Computed values

rev-vdW-DF2 run on Al(CH3)-covered W(110), 1.14 nm² surface supercell (remark: not checked against measurements; lies above a mixture of thinner and denser layers in rev-vdW-DF2) finished: average formation energy per adsorbate at a coverage of 3.5 nm⁻², relative to bulk Al and gas-phase CH4 and H2 = -0.95 eV
r2SCAN+rVV10//rev-vdW-DF2 run on CH adlayer on the Si-terminated C49-TiSi2(021) surface (a < c < b), 1.36 nm² surface supercell (remark: not checked against measurements; the surface itself rearranges) finished: adsorbate formation energy averaged over the layer, 9.6 nm⁻², with chemical potentials set by CH4(g) and H2(g) = 1.45 eV, adsorbate formation energy averaged over the layer, 11.1 nm⁻², with chemical potentials set by CH4(g) and H2(g) = 1.55 eV, adsorbate formation energy averaged over the layer, 11.8 nm⁻², with chemical potentials set by CH4(g) and H2(g) = 1.62 eV
r2SCAN+rVV10//rev-vdW-DF2 run on Si-terminated TaSi2(10-12) with an adlayer of CH3O, 1.53 nm² surface supercell (remark: not checked against measurements; the surface itself rearranges; lies above a mixture of thinner and denser layers in rev-vdW-DF2) finished: adlayer energy of formation normalized per adsorbate, 7.9 adsorbates per nm², reference gases CH4, H2O and H2 = 0.20 eV
optB88-vdW//rev-vdW-DF2 run on an adlayer of SiH3 on Cu(111), 0.9 nm² cell (remark: at best metastable in rev-vdW-DF2) finished: adsorbate formation energy averaged over the layer, 8.9 nm⁻², with chemical potentials set by SiH4(g) and H2(g) = 0.10 eV
rev-vdW-DF2 run on adsorbed layer of C atoms on Ir(211), 1.09 nm² surface supercell (remark: the surface itself rearranges) finished: adsorbate formation energy averaged over the layer, 16.4 nm⁻², with chemical potentials set by CH4(g) and H2(g) = 2.26 eV, adsorbate formation energy averaged over the layer, 17.4 nm⁻², with chemical potentials set by CH4(g) and H2(g) = 2.33 eV
RPBE//rev-vdW-DF2 run on acetylacetonate (acac) adlayer on Mo(111), 1.2 nm² cell, acac: acetylacetonate (remark: not checked against measurements; a forced packing, past saturation) finished: adlayer energy of formation normalized per adsorbate, 5.0 adsorbates per nm², reference gases CH4, H2O and H2 = 6.90 eV
optB88-vdW//rev-vdW-DF2 run on adlayer of atomic Si on Ni/Si-terminated NiSi(010) (axes b < a < c), 1.16 nm² surface supercell (remark: not checked against measurements; lies above a mixture of thinner and denser layers in rev-vdW-DF2) finished: adsorbate formation energy averaged over the layer, 10.4 nm⁻², with chemical potentials set by SiH4(g) and H2(g) = -0.24 eV
rev-vdW-DF2 run on surface-bound OH on the Si-terminated (112) plane of tetragonal-phase MoSi2, 1.24 nm² surface supercell (remark: not checked against measurements; the surface itself rearranges; at best metastable in rev-vdW-DF2) finished: adsorbate formation energy averaged over the layer, 14.5 nm⁻², with chemical potentials set by H2O(g) and H2(g) = -0.98 eV, adsorbate formation energy averaged over the layer, 19.4 nm⁻², with chemical potentials set by H2O(g) and H2(g) = -0.79 eV
r2SCAN+rVV10//rev-vdW-DF2 run on adsorbed layer of C atoms on Ru(10-11), 0.93 nm² surface supercell (remark: the surface itself rearranges) finished: adsorbate formation energy averaged over the layer, 11.9 nm⁻², with chemical potentials set by CH4(g) and H2(g) = 1.71 eV, adsorbate formation energy averaged over the layer, 13.0 nm⁻², with chemical potentials set by CH4(g) and H2(g) = 1.75 eV, adsorbate formation energy averaged over the layer, 15.1 nm⁻², with chemical potentials set by CH4(g) and H2(g) = 1.87 eV
rev-vdW-DF2 run on adsorbed layer of Al atoms on Pt(111), 1.29 nm² surface supercell (remark: not checked against measurements) finished: mean formation energy per adsorbate under Al-rich conditions (μ_Al of the bulk solid) at 0.8 nm⁻² = -1.63 eV, mean formation energy per adsorbate under Al-rich conditions (μ_Al of the bulk solid) at 2.3 nm⁻² = -1.51 eV, mean formation energy per adsorbate under Al-rich conditions (μ_Al of the bulk solid) at 4.7 nm⁻² = -1.53 eV, mean formation energy per adsorbate under Al-rich conditions (μ_Al of the bulk solid) at 7.0 nm⁻² = -1.35 eV, mean formation energy per adsorbate under Al-rich conditions (μ_Al of the bulk solid) at 9.3 nm⁻² = -1.29 eV, mean formation energy per adsorbate under Al-rich conditions (μ_Al of the bulk solid) at 11.7 nm⁻² = -1.17 eV
RPBE//rev-vdW-DF2 run on an adlayer of atomic Cl on Al/Co-terminated CoAl(110), 0.91 nm² cell (remark: not checked against measurements) finished: mean reaction energy per adsorbate for forming the adlayer from Cl2(g), at 9.9 nm⁻² = -1.43 eV
optB88-vdW//rev-vdW-DF2 run on an adlayer of OH on Si-terminated Mo3Si(110), 1.35 nm² cell (remark: not checked against measurements; lies above a mixture of thinner and denser layers in rev-vdW-DF2) finished: adsorbate formation energy averaged over the layer, 3.0 nm⁻², with chemical potentials set by H2O(g) and H2(g) = -0.91 eV, adsorbate formation energy averaged over the layer, 5.9 nm⁻², with chemical potentials set by H2O(g) and H2(g) = -0.90 eV
r2SCAN+rVV10//rev-vdW-DF2 run on Si-terminated CoSi2(111) with an adlayer of CHC, 1.12 nm² surface supercell (remark: not checked against measurements; the surface itself rearranges; at best metastable in rev-vdW-DF2; may be far too high, as forms that rebuild the surface were set aside) finished: adsorbate formation energy averaged over the layer, 13.5 nm⁻², with chemical potentials set by CH4(g) and H2(g) = 4.24 eV
RPBE//rev-vdW-DF2 run on adlayer of Cp on Si-terminated NbSi2(10-12), 2.05 nm² surface supercell (remark: not checked against measurements) finished: adsorbate formation energy averaged over the layer, 0.5 nm⁻², with chemical potentials set by CH4(g) and H2(g) = 6.53 eV, adsorbate formation energy averaged over the layer, 1.0 nm⁻², with chemical potentials set by CH4(g) and H2(g) = 6.56 eV, adsorbate formation energy averaged over the layer, 1.5 nm⁻², with chemical potentials set by CH4(g) and H2(g) = 6.70 eV, adsorbate formation energy averaged over the layer, 2.0 nm⁻², with chemical potentials set by CH4(g) and H2(g) = 6.78 eV, adsorbate formation energy averaged over the layer, 2.4 nm⁻², with chemical potentials set by CH4(g) and H2(g) = 6.88 eV, adsorbate formation energy averaged over the layer, 3.4 nm⁻², with chemical potentials set by CH4(g) and H2(g) = 7.01 eV
r2SCAN+rVV10//rev-vdW-DF2 run on an adlayer of Cp on Si-terminated NiSi2(111), 1.54 nm² cell (remark: not checked against measurements; lies above a mixture of thinner and denser layers in rev-vdW-DF2) finished: adsorbate formation energy averaged over the layer, 3.3 nm⁻², with chemical potentials set by CH4(g) and H2(g) = 6.12 eV, adsorbate formation energy averaged over the layer, 4.6 nm⁻², with chemical potentials set by CH4(g) and H2(g) = 6.40 eV
rev-vdW-DF2 run on an adlayer of SiH on Co/Si-terminated CoSi(100), 1.17 nm² cell (remark: not checked against measurements) finished: adsorbate formation energy averaged over the layer, 0.9 nm⁻², with chemical potentials set by SiH4(g) and H2(g) = -0.48 eV, adsorbate formation energy averaged over the layer, 2.6 nm⁻², with chemical potentials set by SiH4(g) and H2(g) = -0.74 eV, adsorbate formation energy averaged over the layer, 5.1 nm⁻², with chemical potentials set by SiH4(g) and H2(g) = -0.75 eV, adsorbate formation energy averaged over the layer, 7.7 nm⁻², with chemical potentials set by SiH4(g) and H2(g) = -0.74 eV, adsorbate formation energy averaged over the layer, 10.2 nm⁻², with chemical potentials set by SiH4(g) and H2(g) = -0.66 eV, adsorbate formation energy averaged over the layer, 12.8 nm⁻², with chemical potentials set by SiH4(g) and H2(g) = -0.51 eV